First-principles data

Q: What does DFT (r2SCAN) give for Al4SiO8 (C2/m)?
A: The V/N is 10 A^3/atom.